First-principles data

We ran HSE06 on Sr₂AuAsO₆ (C2/m) ((010)-plane biaxial strain: -0.75%) and found that its maximum first-shell As–neighbour separation r_max is 1.896 angstrom and its strain perpendicular to the (010) plane is 0.596 %.